Simulation summary

| Compound | Symmetry | System | Theory | Remark | Result |
|---|---|---|---|---|---|
| (110) Ag2AuBa4 surface | C2/m, No. 12 | t_film = 13.8 Å | r2SCAN+SOC | - | work function 2.33 eV |
| Zn4Se3Te | I-42m, No. 121 | neutral Zn-on-Te antisite (Zn_Te), 32-atom simulation cell | GGA-PBEsol | doubtful: the moment doesn't fit the electron count, so bands are partly filled on this k-mesh | net spin moment of the cell 0.815 μB; largest spin moment on one atom 0.100 μB |
| (101) ZnNb4Si surface | P4/mcc, No. 124 | t_film = 3.9 Å | r²SCAN | - | mean distance to the nearest neighbour 2.549 Å; distance between the film's outermost nuclei 2.894 Å; shortest distance between two atoms 2.468 Å |
| ZnBa2Si3 | Fmmm, No. 69 | Cu at the Zn position (Cu_Zn), 1 out of 4 | r²SCAN | - | density of states within about 0.4 eV of the Fermi level 0.375 states/eV per atom |